DFT results

- 4H-silicon carbide, pair made of As incorporated on the Si sublattice and a missing Si atom (AsSi–VSi), 4H polytype, charge -3, on the Si site with 4 C at 1.88 to 1.89 Å and the Si site with 4 C at 1.89 to 1.90 Å, atom: C with 3 Si at 1.77 Å, 2.1 Å from the defect: HSE06 ΔSCF on r2SCAN geometries (remark: such values missed their lab check) core-level C 1s binding-energy shift (relative to the same site in the perfect crystal) -3.08 eV, core-level C 1s binding-energy shift (relative to the mean over C's sites in the perfect crystal) -3.10 eV